Calculated properties

Within rev-vdW-DF2//r2SCAN+rVV10, the reaction O-AlH2(NMe3)* + NH3 → O-AlH(NH2)(NMe3)* + H2 (co-reactant's ligand exchange; following O-H* + AlH3(NMe3) → O-AlH2(NMe3)* + H2; the grafted Al is bonded to one O of the surface) on (101) face of α-cristobalite (SiO2) bearing 4.9 single silanols (≡Si–OH) per square nanometre (cell area 1.63 nm²) (remark: not checked against measurements) is found to have a reactant Ead (negative for exothermic adsorption) of -0.68 eV, a reaction energy after byproduct desorption, relative to the separated reactants of -0.94 eV, a relative energy of the adsorbed product state before desorption (separated reactants = 0) of -1.01 eV and an energy required to desorb the gaseous product of 0.08 eV.